Calculated properties

cleavage of the Si–N bond in the silicon nitride model cluster Si(NHSiH3)(OH)2-NHSiH3 by aqueous HF2⁻ in the presence of NH4⁺, associative reaction path, 1 M etchant as a preformed complex, 3 added explicit waters by PBE0-D3(BJ)/SMD//B3LYP-D4 (remark: this method missed its lab check) → Gibbs free energy of the product complex relative to the separated reactants at 25 °C -22.6 kJ mol⁻¹
the aqueous cleavage of the Si-Ge bond of SiH2(OH)-GeH3 (a cluster model of SiGe) by OH⁻ with N(CH3)4⁺, 3 further explicit waters, etchant at 1 mol/L, its parts already together, associative path by r²SCAN-D4/SMD//B3LYP-D4 (remark: this method missed its lab check) → Gibbs free energy of the product complex relative to the separated reactants at 25 °C -96.0 kJ mol⁻¹
the aqueous cleavage of the Si-O bond of Si(OH)3-OSiH3 (a cluster model of SiO2) by H3PO4, 1 further explicit water, etchant at 1 mol/L, associative path by ωB97M-V/SMD//B3LYP-D4 (remark: this method missed its lab check) → Gibbs free energy of the product complex relative to the separated reactants at 25 °C 28.6 kJ mol⁻¹
wet-etch step in which aqueous F⁻ breaks the Si-Ge bond of the SiGe cluster model Si(OH)3-Ge(SiH3)3, 3 added explicit waters, c(etchant) = 1 mol/L, along the associative path by LC-ωPBE-D3(BJ)/SMD//B3LYP-D4 (remark: this method missed its lab check) → Gibbs free energy of the product complex relative to the separated reactants at 25 °C -40.1 kJ mol⁻¹
In–O bond rupture by aqueous HF attack on indium silicate modeled as the [In(OH)3–OSi(OH)3]⁻ cluster, 3 extra explicit H2O, [etchant] = 1 M, incoming ligand coordinates to the metal first by PBE0-D3(BJ)/SMD//B3LYP-D4 (remark: this method missed its lab check; includes the metal's uptake of water; the metal may hold too few waters; forms with a further bridge, which can be much lower, were left out) → Gibbs free energy of the product complex relative to the separated reactants at 25 °C -18.2 kJ mol⁻¹
aqueous cleavage of the Ge-O bond of GeH2(GeH3)-OH (a cluster model of germanium) by F⁻, 3 added explicit waters, c(etchant) = 1 mol/L, along the associative path by PBE0-D3(BJ)/SMD//B3LYP-D4 (remark: this method missed its lab check) → Gibbs free energy of the product complex relative to the separated reactants at 25 °C 82.8 kJ mol⁻¹
F⁻ attack, with NH4⁺, on the Si-Si bond of SiH(OH)-Si in water, at an edge site of a ten-atom Si cluster capped with H that models a Si(100) surface, associative reaction path, 1 M etchant as a preformed complex, 3 added explicit waters by PBE0-D3(BJ)/SMD//B3LYP-D4 (remark: this method missed its lab check) → Gibbs free energy of the product complex relative to the separated reactants at 25 °C -33.8 kJ mol⁻¹
NH3-assisted hydrolysis of the Ge–Ge bond in the germanium cluster model Ge(OH)3-GeH3 in aqueous solution, 3 added explicit waters, c(etchant) = 1 mol/L, along the associative path by LC-ωPBE-D3(BJ)/SMD//B3LYP-D4 (remark: this method missed its lab check) → Gibbs free energy of the product complex relative to the separated reactants at 25 °C 31.5 kJ mol⁻¹
H3O⁺-assisted cleavage of the Si–N bond of SiF3-N(SiH3)2 (a Si3N4 model cluster) by H3PO4 in water, associative reaction path, 1 M etchant as a preformed complex, 3 added explicit waters by PBE0-D3(BJ)/SMD//B3LYP-D4 (remark: this method missed its lab check) → Gibbs free energy of the product complex relative to the separated reactants at 25 °C 3.7 kJ mol⁻¹
scission of the Si-N bond of Si(OH)3-NHSi(NH2)3 (a Si3N4 model cluster) by OH⁻ in aqueous solution, 3 added explicit waters, c(etchant) = 1 mol/L, along the associative path by ωB97M-V/C-PCM//B3LYP-D4 (remark: this method missed its lab check) → Gibbs free energy of the product complex relative to the separated reactants at 25 °C -36.5 kJ mol⁻¹
aqueous cleavage of the Si-H bond of Si-H on the dimer of a nine-atom cage cut from Si(100) and capped with H (a cluster model of silicon) by HF with H3O⁺, reactants plus 3 explicit H2O, preformed etchant complex conc. 1 M, direct non-adduct route by LC-ωPBE-D3(BJ)/SMD//B3LYP-D4 (remark: this method missed its lab check; a structure keeps a stray imaginary mode) → Gibbs free energy of the product complex relative to the separated reactants at 25 °C -26.8 kJ mol⁻¹
aqueous acid attack by H3O⁺ on cluster-modeled GaSb (Ga(OH)2(H2O)-SbH2) with hydrolytic Ga-Sb bond rupture, hydrolysis in 1 M etchant with 3 extra explicit solvent waters by PBE0-D3(BJ)/SMD//B3LYP-D4 (remark: this method missed its lab check; includes the metal's uptake of water; the metal may hold too few waters) → Gibbs free energy of the product complex relative to the separated reactants at 25 °C 20.8 kJ mol⁻¹
aqueous Si–N cleavage of the Si(NH2)F2-N(SiH3)2 cluster model of SiN_x with water as the reactant and NH3 as the promoter, 3 added explicit waters, c(etchant) = 1 mol/L, along the associative path by ωB97M-V/SMD//B3LYP-D4 (remark: this method missed its lab check) → Gibbs free energy of the product complex relative to the separated reactants at 25 °C -50.0 kJ mol⁻¹
aqueous-phase oxidation of the germanium–silicon bond in GeH(OH)2-SiH3 (a model cluster for SiGe) using H2O2 as the oxidant along with HCl, multi-step oxidation pathway, 3 extra explicit waters, 1 mol L⁻¹ pre-associated etchant by LC-ωPBE-D3(BJ)/SMD//B3LYP-D4 (remark: this method missed its lab check) → Gibbs free energy of the product complex relative to the separated reactants at 25 °C -449.3 kJ mol⁻¹
breaking of the Si-O bond in a cluster model of SiO2, Si(OSiH3)2F-OSiH3, by H3PO4 with H3O⁺ participation in the aqueous phase, associative reaction path, 1 M etchant as a preformed complex, 3 added explicit waters by r²SCAN-D4/SMD//B3LYP-D4 (remark: this method missed its lab check) → Gibbs free energy of the product complex relative to the separated reactants at 25 °C 43.3 kJ mol⁻¹
cleavage of the Ti–O bond by aqueous HF2⁻ in the Ti(OH)3-OTi(OH)3 cluster model of TiO2, 6 extra explicit H2O, [etchant] = 1 M, incoming ligand coordinates to the metal first by r²SCAN-D4/SMD//B3LYP-D4 (remark: this method missed its lab check; includes the metal's uptake of water; the metal may hold too few waters; forms with a further bridge, which can be much lower, were left out) → Gibbs free energy of the product complex relative to the separated reactants at 25 °C -25.2 kJ mol⁻¹
reaction in which Br2 in water oxidizes the indium–nitrogen bond of the InN model cluster InCl2(H2O)-NH2, stepwise oxidation mechanism, 3 additional explicit waters, etchant concentration 1 mol/L by r²SCAN-D4/SMD//B3LYP-D4 (remark: this method missed its lab check; includes the metal's uptake of water; the metal may hold too few waters) → Gibbs free energy of the product complex relative to the separated reactants at 25 °C -17.3 kJ mol⁻¹
cleavage of the Si-C bond in SiF3-C2H5 by aqueous HF2⁻, a cluster model for as-deposited and plasma-treated low-k dielectrics, 3 added explicit waters, c(etchant) = 1 mol/L, along the associative path by LC-ωPBE-D3(BJ)/SMD//B3LYP-D4 (remark: this method missed its lab check) → Gibbs free energy of the product complex relative to the separated reactants at 25 °C -90.5 kJ mol⁻¹